Computed values

formula; system; theory; average Mg–O bond length over 3 bonds to the defect Mg [angstrom]
β-Ga2O3; Mg_Ga, q = -1, 6-coordinate Ga site, point group Cs; HSE06 at r2SCAN's lattice; 2.014